DFT results

At the optB88-vdW level, Li₂RbPBr₆ in R3̄, rhombohedral shows a minimum optical phonon frequency ω_min at the Γ point (imaginary modes negative) of 49.67 1/cm.
According to HSE06, Pb5S3Se2 in Immm (remark: doubtful) has a CBM effective mass of 0.15 mₑ.
According to r2SCAN+D3(BJ), GaInS₃ in Cmc2₁, orthorhombic (-3% axial strain in the [100] direction) has an atomic volume of 22.0 Å^3/atom.
At the r2SCAN level, Y₆AsPS₄ in C2/m, monoclinic shows a density of states within about 0.4 eV of the Fermi energy of 0.364 states/eV per atom, a largest normal-mode wavenumber at the simulation cell's Brillouin-zone center of 310.8 1/cm and a formation energy referenced to the P3̄m1 phases of Y₃AsS₂ and Y₃PS₂ of 0.835 meV per atom.
According to WC, TiSc₂N₃ in P3̄m1, trigonal has a density of states within about 0.2 eV of the Fermi energy of 0.230 states/eV per atom.
According to SevenNet-l3i5 (machine-learned potential), Zn₁₂Mn in Im3̄, cubic (same cell size and shape as MnAl₁₂) (remark: without LO-TO splitting) has a highest-frequency Γ mode without LO–TO splitting of 196 1/cm.
At the WC level, GaInSbAs in P3m1, trigonal (remark: doubtful: it includes the strain energy of another functional's geometry) shows a heat of formation of -0.11 eV atom⁻¹.
According to HSE06+BSE, scheelite-type strontium molybdate in I4₁/a, tetragonal (+1.5% equibiaxial strain in (001), other strain components zero) has a binding energy Eb of the lowest-energy direct exciton of 1.819 eV, an EX (lowest bright state) of 3.796 eV and a RI at 589 nm (incl. excitons) of 2.005. In experiments on unstrained SrMoO4 (I41/a), the refractive index is 1.91 (at 589 nm).
At the r2SCAN-L level, AlNiP in F4̄3m, cubic shows a heat of formation of -0.50 eV atom⁻¹.
At the PBEsol level, RhAuO₂ in R3̄m, rhombohedral shows a CBM effective mass of 0.51 mₑ.
According to HSE03, Mo₂Si in P3̄m1, trigonal has a density of states within about 0.2 eV of the Fermi energy of 0.545 states/eV per atom and a ⟨vF⟩ of 6.104 10⁵ m/s.
According to HSE06, Zn₃BeSe₂STe in Cm, monoclinic has a heat of formation of -0.79 eV atom⁻¹.
According to rev-vdW-DF2, La₄AsPCl₄ in C2/m, monoclinic has a density of states within about 0.2 eV of the Fermi energy of 0.316 states/eV per atom.
According to PBEsol, Mg₂CaAs₂O₈ in P3̄, trigonal has a CBM effective mass of 0.47 mₑ.
At the r2SCAN+rVV10 level, Pt2Mo-type MoNi2 in Immm (-4.5% biaxial strain in the (001) plane, other dimensions held) shows a density of states within about 0.2 eV of the Fermi energy of 0.580 states/eV per atom, a ⟨vF⟩ of 4.321 10⁵ m/s, a strain energy of 103.0 meV per atom and a direction-averaged in-plane stress σip (positive for tension) of -34.37 GPa.
At the HSE03 level, β-cobalt aluminide ((111)-plane biaxial strain: +1%) shows an atomic volume of 11.3 Å^3/atom.